Co2SiGe2 (P-3m1, no. 164) | HSE06 hybrid DFT | atomic volume 12.6 A^3/atom
In6NPSb4 (Pmm2, no. 25) | r2SCAN meta-GGA | atomic volume 29.5 A^3/atom
Ta3Pd2 (I4/mmm, no. 139) | DFT (PBEsol) | atomic volume 16.4 A^3/atom
SrCaAgP (F-43m, no. 216) | r2SCAN meta-GGA | atomic volume 25.0 A^3/atom
CdBeSeTe (Pmm2) | DFT (PBEsol) | atomic volume 24.7 A^3/atom
Ge3Se4O2 (P1), -2.4% biaxial strain in the (010) plane | r2SCAN meta-GGA | atomic volume 22.6 A^3/atom
GaB2As3 (P3m1, no. 156) | DFT (PBEsol) | atomic volume 16.3 A^3/atom
TaAl5 (Amm2) | r2SCAN meta-GGA | atomic volume 16.1 A^3/atom
Nb2WZn (P4/mmm) | DFT (PBEsol) | atomic volume 16.1 A^3/atom
TaW2MoP4 (C2) | optB88-vdW | atomic volume 15.1 A^3/atom
BaNi2P2 (I4/mmm, no. 139), +1.2% equibiaxial strain in (001) | DFT (PBEsol) | atomic volume 17.8 A^3/atom
Cd3Zn3SeTe5 (P3m1, no. 156), under 1.5 GPa | r2SCAN meta-GGA | atomic volume 29.9 A^3/atom
In3BN3P (P3m1, no. 156) | HISS | atomic volume 14.4 A^3/atom
CaScLi2Ga2 (P-3m1, no. 164) | r2SCAN meta-GGA | atomic volume 20.7 A^3/atom
AuAl (P63/mmc, no. 194) | DFT-LDA | atomic volume 17.8 A^3/atom
TlGaO2Cl2 (C2/c, no. 15) | MACE-MPA-0+D3(BJ) (machine-learned potential) | atomic volume 18.9 A^3/atom
CsLaIn2Br6 (R3) | r2SCAN+SOC | atomic volume 42.9 A^3/atom
CrCuTe4 (P2/m, no. 10) | r2SCAN meta-GGA | atomic volume 27.0 A^3/atom
Ti3W (Pm-3n, no. 223) | r2SCAN meta-GGA | atomic volume 16.6 A^3/atom
CdGa2Se2Te2 (C2, no. 5) | r2SCAN meta-GGA | atomic volume 29.5 A^3/atom
CsAgMgTe2 (I-4m2, no. 119), +3% uniaxial strain parallel to [100] | PBEsol+D3(BJ)-ATM | atomic volume 30.5 A^3/atom
VMoSiGe3 (Cm, no. 8) | r2SCAN meta-GGA | atomic volume 14.3 A^3/atom
Ta5Ru (Cmmm, no. 65) | HSE06 hybrid DFT | atomic volume 17.1 A^3/atom
Ga5AlP4Sb2 (Pmm2, no. 25), +0.75% equibiaxial strain in (001) | MACE-MPA-0 (machine-learned potential) | atomic volume 23.6 A^3/atom
Sc4ZrC4 (I4/m, no. 87) | SevenNet-0 (machine-learned potential) | atomic volume 14.5 A^3/atom
Ca3SnSe4 (P4/mmm, no. 123), under 1 GPa | r2SCAN+D3(BJ) | atomic volume 25.7 A^3/atom
Sc4GaAl3N8 (R3m, no. 160) | DFT (PBEsol) | atomic volume 9.9 A^3/atom
Sc9Hf2Zr (Immm) | HSE06 hybrid DFT | atomic volume 24.4 A^3/atom
BaSnN2 (I-42d, no. 122) | r2SCAN meta-GGA | atomic volume 18.5 A^3/atom
Nb3Se2 (R-3m) | r2SCAN meta-GGA | atomic volume 18.8 A^3/atom
KCaP (P-62m) | PET-MAD-S 1.6+D3(BJ) (machine-learned potential) | atomic volume 27.2 A^3/atom
Ba2ScRuO6 (Fm-3m) | rSCAN (remark: not the ground state) | atomic volume 13.5 A^3/atom